Lu₂AgTl (space group #225), at 1.5 GPa by PET-MAD-S 1.6 (machine-learned potential) => lowest q = 0 optical phonon frequency ν_opt (minus sign if imaginary) 76.39 cm-1
B₂AsSb (space group #115), +1% biaxial strain in the (001) plane by WC => lowest q = 0 optical phonon frequency ν_opt (minus sign if imaginary) 153.6 cm-1
sinoite (disilicon dinitride oxide), +0.5% uniaxial strain along [001] by DFT-PBE => lowest q = 0 optical phonon frequency ν_opt (minus sign if imaginary) 171.8 cm-1, mean electronic dielectric constant ε_∞ 3.361, n_∞ (orientational average) 1.833 [experimental value: unstrained Si2N2O (sinoite, Cmc21): refractive index = 1.855 (at 589 nm, middle principal value)]
Mg₅Zn₂O₇ (space group #139) by SevenNet-l3i5 (machine-learned potential) => lowest q = 0 optical phonon frequency ν_opt (minus sign if imaginary) 87.74 cm-1
Pb2NbSnO6 (space group I4mm) by SevenNet-0 (machine-learned potential) (remark: doubtful: it relaxed to a cell whose proportions differ from the given one's by over 8%) => lowest q = 0 optical phonon frequency ν_opt (minus sign if imaginary) -80.50 cm-1
platinum monosilicide (PtSi) (space group #129) by DFT-PBE => lowest q = 0 optical phonon frequency ν_opt (minus sign if imaginary) 92.22 cm-1
In₂GaSb₂As (space group #44) by DFT (LDA) => lowest q = 0 optical phonon frequency ν_opt (minus sign if imaginary) 37.38 cm-1
rhombohedral bismuth triselenide (space group #166), +1.6% biaxial strain in the (0001) plane by PET-OMAD-S+D3(BJ) (machine-learned potential) => lowest q = 0 optical phonon frequency ν_opt (minus sign if imaginary) 48.08 cm-1
TiMo (space group #65), +1% uniaxial strain along [001] by DFT (LDA) => lowest q = 0 optical phonon frequency ν_opt (minus sign if imaginary) 183.1 cm-1
V3S2 (space group R32) by DFT-PBE => lowest q = 0 optical phonon frequency ν_opt (minus sign if imaginary) 165.9 cm-1
titanium(II) sulfide (TiS) (space group #194), -1.5% uniaxial strain along [11-20] by DFT-PBEsol => lowest q = 0 optical phonon frequency ν_opt (minus sign if imaginary) 254.8 cm-1
Al₃PAs₂ (space group #44), at 3 GPa by DFT-PBEsol => lowest q = 0 optical phonon frequency ν_opt (minus sign if imaginary) 86.77 cm-1
boron nitride (BN) (space group #42), -1% uniaxial strain along [001] by rev-vdW-DF2 => lowest q = 0 optical phonon frequency ν_opt (minus sign if imaginary) 741.9 cm-1
SrPbTiSnO₆ (space group #25), on the lattice of BaSrTiSnO6 by DFT (LDA) => lowest q = 0 optical phonon frequency ν_opt (minus sign if imaginary) -47.86 cm-1
YCr₂B₆ (space group #71) by SevenNet-l3i5 (machine-learned potential) => lowest q = 0 optical phonon frequency ν_opt (minus sign if imaginary) 141.7 cm-1
InGaAlSb₃ (space group #8) by MACE-MPA-0 (machine-learned potential) => lowest q = 0 optical phonon frequency ν_opt (minus sign if imaginary) 51.53 cm-1
Pd₄GeSn (space group #187) by MACE-MPA-0 (machine-learned potential) => lowest q = 0 optical phonon frequency ν_opt (minus sign if imaginary) -47.52 cm-1
Sm2CuS4 (space group I4/mmm) by PET-OMat-S (machine-learned potential) => lowest q = 0 optical phonon frequency ν_opt (minus sign if imaginary) -122.7 cm-1
indium(II) sulfide (InS), 2D sheet, on the lattice of InSe by WC => lowest q = 0 optical phonon frequency ν_opt (minus sign if imaginary) 39.87 cm-1
GaAl₃O₆ (space group #146) by DFT-PBEsol => lowest q = 0 optical phonon frequency ν_opt (minus sign if imaginary) 213.6 cm-1, mean electronic dielectric constant ε_∞ 3.519, n_∞ (orientational average) 1.876, linear birefringence (e-ray index minus o-ray index) -0.017
Ti3In (space group Pm-3m) by DFT (LDA) => lowest q = 0 optical phonon frequency ν_opt (minus sign if imaginary) 162.9 cm-1
portlandite (CaH₂O₂), +0.75% biaxial strain in the (0001) plane by PBE+D3(BJ) => lowest q = 0 optical phonon frequency ν_opt (minus sign if imaginary) 246.7 cm-1, mean electronic dielectric constant ε_∞ 2.726, n_∞ (orientational average) 1.651, linear birefringence (e-ray index minus o-ray index) -0.071 [experimental value: unstrained CaH2O2 (P-3m1): refractive index = 1.574 (at 589 nm); unstrained CaH2O2 (portlandite, P-3m1): size of the birefringence = 0.029 (optically negative)]
cassiterite (stannic oxide), at 5 GPa by PET-OMat-S (machine-learned potential) => lowest q = 0 optical phonon frequency ν_opt (minus sign if imaginary) 12.37 cm-1
BaPbAsI (space group #25) by DFT-PBE => lowest q = 0 optical phonon frequency ν_opt (minus sign if imaginary) -25.12 cm-1